DFT (r2SCAN) predicts that In2Ga2Te3S3 in Cm, No. 8 (remark: doubtful: it includes the strain energy of another functional's geometry) has a mixing energy relative to InGaS3 and InGaTe3 in the Cmc21 structure of 66.49 meV/atom.